First-principles data

RuCoSi (space group P4/nmm) by vdW-DF-C09 -> net magnetic moment μ 0.00 μB per atom